formula; space group; method; result
Au3InGe; P21/m; r2SCAN; states at Fermi level with spin-orbit coupling 0.36 per eV per atom
C₁₆H₁₇N₃O₃; P1̄; r2SCAN+rVV10; "energy above hull 318 meV/atom; cohesive energy 4.83 eV/atom; density 1.37 g/cm³"
Sr3Mn2NbO9; P-3m1; r2SCAN+U; "gap slope with pressure -10.9 meV/GPa; computed gap slope with log volume 1.86 eV; computed least direct gap slope with log volume 1.83 eV; log moment slope with log volume 0.45; hydrostatic bulk modulus 171 GPa"
TlNpO₃(TeO₃); P1; r2SCAN shifted to the HSE06 gap; "refractive index at 589 nm (at 35° from a) 1.96; refractive index at 589 nm (at 53° from c) 2.15; refractive index at 589 nm (at 40° from c) 2.28"